Simulation summary

Calculations on the etch step (*Si)2(*SiH)SiF + HF(g) + H2O(g) → (*Si)(*SiH)SiF2 + *SiH + H2O(g) (HF breaking the Si-Si back bond, with H2O as the proton's relay; doped with As; As in place of a subsurface Si, two bonds from the site) on H-terminated Si(100)-(2×1) (one H per dimer atom) (cell area 1.18 nm²) with HSE06-D3(BJ)//r2SCAN+rVV10 (remark: a state is metallic, and so sensitive to the k-mesh; its electronic state is in doubt; its k-points omit Γ, so the gap may be too wide) yield a calculated band gap of the thin slab before the reaction step, including surface states of 0.00 eV.
Calculations on diffusion of Co-site W via Co vacancies in hcp cobalt (path: the lowest for long-range travel) with PBEsol (remark: the same calculation in RPBE missed its lab check) yield a minimum eigenvalue of ΔPij = Pij(saddle) − ⟨Pij(ground state)⟩, averaged over orientations, P being the elastic dipole tensor (positive for expansion) of -3.0 eV, a second-largest eigenvalue of the migration dipole tensor P_sad − ⟨Pgs⟩, ground state averaged over its orientations, positive sign for dilation of 2.2 eV and a maximum eigenvalue of the elastic dipole difference P_saddle − ⟨Pgs⟩, with ⟨ ⟩ the average over orientations (positive = expansive) of 6.0 eV.
Calculations on an O atom (neighbours Ga at 1.90 Å (which has 4 O), Zn at 2.01 Å (4 O), Zn at 2.07 Å (4 O), Ga at 2.11 Å (5 O)) in amorphous Ga-Zn oxide (Ga:Zn = 1:1) (defect-free, quenched sample 2, 1 eV broadening, energy scale calibrated to ZnO's measured peak) with LAK with a full core hole on r2SCAN geometries (remark: not checked against measurements; a learned potential made the glass) yield an O K-edge σ_abs at peak 1 of 2 of 0.96 Mb and an O K-edge XAS peak cross-section (peak 2 of 2) of 1.16 Mb.
With r2SCAN ΔSCF, we obtain for an O atom (neighbours Ga at 1.84 Å (which has 4 O), Ga at 1.89 Å (4 O), Ga at 1.95 Å (5 O); 2.39 Å from the defect) at an O vacancy holding one H (charge +1; as H on metal; the missing O was bonded to 4 Ga; nearest metals Ga at 1.9 Å, Ga at 2.2 Å, Ga at 2.3 Å, Ga at 2.5 Å and Ga at 3.3 Å) in amorphous In-Ga oxide (In:Ga = 1:5) (remark: not checked against measurements; a learned potential made the glass; without the cell's charged background, about 0.2 eV higher per unit of positive charge) an O 1s core-level shift (CLS) from the mean O binding energy in the pristine film of 0.54 eV.
With ωB97X-D3(BJ), we obtain for W(NH2)Cl4 + NH3 → W(NH2)2Cl3 + HCl (gas-phase protonolysis) a ΔS‡(298 K, 1 bar) relative to separated reactants on the doublet surface of -153.8 J/(mol K) and a zero-point energy correction to the activation enthalpy from separated reactants (doublet pathway) of -2.4 kJ/mol.
Calculations on chlorine transfer to the surface (SiCl4* → SiCl3* + Cl*) on Si-terminated Mo3Si(110) with an initial Si adatom density of 8.9 nm⁻² (supercell area of 1.35 nm²) with RPBE//rev-vdW-DF2 yield a transition-state energy relative to the gas-phase reactant of 1.69 eV.
With HSE06, we obtain for As_Si at the N_2O≡Si• dangling-bond site near the Si2N2O/Si(001) interface (at a depth of 3.4 Å in amorphous Si2N2O from interface 2) (remark: one site in one model; not checked against measurements) a passivation reaction energy (negative if exothermic) exchanging atoms with grey As and Si (Fermi level at mid-gap of Si) of 2.67 eV.
Calculations on an Y atom occupying a Zr lattice site adjacent to an Al atom occupying a Si lattice site in zircon-type ZrSiO4 (charge -1, spin 1/2, about Cs symmetry, nucleus: O with 1 Si at 1.63 Å and 2 Zr at 2.13 to 2.31 Å, 2.74 Å from the atom with the most spin, mean of 2 alike) with r2SCAN on HSE06 geometries yield a CQ(¹⁷O) of 2.61 MHz and an integrated spin magnetization in the atom's Voronoi volume of 0.042 electrons.
Calculations on the gas-phase abstraction Ir(EtCp)(CO)2 + OH → Ir(cyclo[C(CHCH3)CHCHCHCH])(CO)2 + H2O with r2SCAN-D4//ωB97X-D3(BJ) (remark: the same calculation in ωB97M-V missed its lab check on activation energies) yield an activation enthalpy ΔH‡ at 298 K for the doublet pathway from isolated reactants of -45.0 kJ/mol.
Calculations on the first intermediate in the H3PO4-assisted hydrolysis of the Si-N bond of the silicon nitride cluster model Si(OH)3-NHSi(NH2)3 in aqueous solution (3 further explicit waters, etchant at 1 mol/L, associative path; at this point: adduct) with ωB97M-V/SMD//B3LYP-D4 yield a WBI of the Si–N bond to the leaving group of 0.71, a q_IAO(central Si) of 1.83 e and an IAO charge on the leaving N of -1.19 e.
Calculations on an extra Sb atom in hydrogenated amorphous silicon, with 10% H (charge -1, mean over cells' lowest sites) with r2SCAN (remark: a learned potential made the glass) yield a total spin moment of the cell of 0.0 Bohr magnetons.
Calculations on vanadium (V, which isn't a vacancy) on Ga's site in zinc-blende GaSb (space group F-43m) (in its lowest form at each charge) with HSE06 (remark: not checked against measurements) yield an acceptor ionization energy (0/-) of 0.55 eV, a pressure coefficient of the energy separation from the VBM up to the (0/-1) level of 13 meV/GPa and a d(EC − ET)/dp, 0/-1 level of 140 meV/GPa.
Calculations on the reaction NH2* → NH* + H* on Rh(211) precovered with 9.4 NH per nm² (1.07 nm² cell) with harmonic transition-state theory on optB88-vdW//rev-vdW-DF2 (remark: the same calculation in rev-vdW-DF2 missed its lab check on clean surfaces' barriers) yield a lg(k_fwd/s⁻¹) at 200 °C of -3.3, a lg(k_fwd/s⁻¹) at 300 °C of -0.5, a lg(k_fwd/s⁻¹) at 400 °C of 1.5 and a log10 of the site-normalized backward rate constant in s⁻¹ at unit coverages, 300 °C of 5.9.
With PBEsol ΔSCF on r2SCAN geometries, we obtain for Li on Ga's site next to a vacancy of O in beta-Ga2O3 (space group C2/m) (charge -2, on the O site with 3 Ga at 1.84 to 1.94 Å and the Ga site with 6 O at 1.94 to 2.07 Å, atom: Ga with 3 O at 1.90 to 1.95 Å and 1 Ga at 2.46 Å, 1.6 Å from the defect) (remark: such values missed their lab check, which had only other elements) a Ga 2p core-level shift relative to the same site in the perfect crystal of -0.93 eV and a ΔEB(Ga 2p) relative to the perfect-crystal Ga site average of -0.87 eV.
Calculations on the 6-cation-layer unsupported (101) slab of anatase TiO2 (space group I41/amd) (2×1 cell, bare, 1 Ca_Ti + 1 V_O per 39 Å² cell, dopants in the second cation layer) with r2SCAN+rVV10 (remark: not checked against measurements) yield a mean effective co-ordination number of calcium of 5.8, an average nearest-neighbor bond length of Ca of 2.250 angstrom, a mean Ca Bader charge of 1.57 e, a closest Ca-to-O-vacancy distance of 4.06 angstrom and a mean change in the vectors of bonds distant from the dopant sites of 0.02 angstrom.
Calculations on the aqueous oxidation of the Si-Sb bond of SiH2(OH)-SbH2 (a cluster model of antimony-doped silicon) by H2O2 with F⁻ (stepwise oxidation mechanism, with 3 additional explicit waters, etchant as a preformed complex at 1 M) with r2SCAN-D4/SMD//B3LYP-D4 (remark: this method missed its lab check) yield a Gibbs energy of activation for TS1 measured from the separated reactants (Si-O formation and H transfer, 25 °C) of 46.7 kJ/mol, a Gibbs energy change from the separated reactants to the first intermediate (adduct) at 25 °C of 36.4 kJ/mol, a G(INT2) − G(separated reactants) at 25 °C (bond broken, new group on the center) of 24.2 kJ/mol, a Gibbs energy of the third transition state relative to the separated reactants (Sb-O forms, O-O breaks and 3 H transfers, 25 °C) of 34.7 kJ/mol and a Gibbs free energy of the product complex relative to the separated reactants at 25 °C of -403.0 kJ/mol.
Calculations on Cr on In's site in InAl3As4 (space group P-43m) (an ordered alloy) with HSE06 (remark: a charge may not be stable; this method missed its lab check) yield a q_min (lowest stable charge state) of -2 e.
With LC-ωPBE-D3(BJ)/SMD//B3LYP-D4 with no outer waters, we obtain for the aqueous conversion of [Sn(NO3)2(H2O)2] (roughly pentagonal pyramidal, singlet, ligand bound by 4 O) to [Sn(NO3)2(H2O)] (seesaw, singlet, ligand bound by 3 O) (balanced by liquid water; ligand, in any protonation state: nitrate) (remark: not checked against measurements) a standard-state Gibbs free energy change (25 °C) of -8.3 kJ/mol.
Calculations on an O atom (bonded to 3 In; 3.77 Å from the defect) at an O vacancy holding one H (charge +1; as H on metal; the missing O was bonded to 3 In and 1 Ga; nearest metals In at 2.1 Å, In at 2.1 Å, Ga at 2.4 Å, In at 2.6 Å and In at 3.6 Å) in amorphous In-Ga mixed oxide with a molar In-to-Ga ratio of 3:1 with r2SCAN (remark: not checked against measurements; a learned potential made the glass; without the cell's charged background, about 0.2 eV higher per unit of positive charge; with the core hole its sign may differ) yield an initial-state O 1s core-level binding energy shift relative to the O average in the defect-free film of -0.14 eV and a change in the atom's initial-state O 1s binding energy on introducing the defect of -0.03 eV.
Calculations on Al(Me-amd)(CH3)* → Al(Me-amd)* + CH3* on the Al/Ru-terminated RuAl(110) surface (Me-amd: N,N'-dimethylacetamidinate) with harmonic transition-state theory on RPBE//rev-vdW-DF2 yield a lg(k_fwd/s⁻¹) at 200 °C of 13.0, a lg(k_fwd/s⁻¹) at 300 °C of 13.1, a lg(k_fwd/s⁻¹) at 400 °C of 13.1 and a log10 of the site-normalized backward rate constant in s⁻¹ at unit coverages, 300 °C of 9.6.
With ωB97M-V/SMD//B3LYP-D4 with 12 explicit outer waters, we obtain for the reaction [Sc(C4H5O6)(H2O)6]²⁺ ⇌ [Sc(C4H4O6)(H2O)4]⁺ + 2 H2O + H⁺ in aqueous solution (ligand, in any protonation state: L-tartrate) (remark: this method missed its lab check; the method's mean absolute error on like measurements is 1.6 log units) a pKa value at 25 °C of -0.1 and a standard-state reaction Gibbs free energy (25 °C) of -0.6 kJ/mol.
Calculations on SiHCl3 adsorbed on hydroxylated hexagonal La2O3(0001), with 10.0 OH per nm² (coverage 0.83 per nm², intact) with r2SCAN+rVV10 (remark: not checked against measurements; one of several forms of this termination; the surface is metastable, as it has a lower form; at best metastable, as a reacted form is lower in r2SCAN+rVV10) yield a binding energy to the surface (negative if bound) of -2.19 eV.
With LAK on r2SCAN geometries, we obtain for AlAs (F-43m) with Ge on 1.56% of the As sites (3.4×10²⁰ cm⁻³) (periodic array of neutral dopants, at the undoped r2SCAN lattice, no spin-orbit coupling) (remark: not checked against measurements; its carriers are neither clearly free nor bound) a spin magnetic moment per dopant atom of 0.54 Bohr magnetons, a spin magnetic moment at the Ge site of 0.08 Bohr magnetons and a magnetic moment on the atoms neighboring Ge of 0.03 Bohr magnetons.
Calculations on adsorbed SiH4 on Si-terminated NbSi2(10-12) carrying 5.2 pre-adsorbed I per nm² (supercell area of 1.53 nm²) with rev-vdW-DF2 (remark: this method missed its lab check on clean surfaces; the layer rearranges into a higher form than its reference, and a lower one may exist) yield a ΔE_ads (negative for stable adsorption) of -0.35 eV.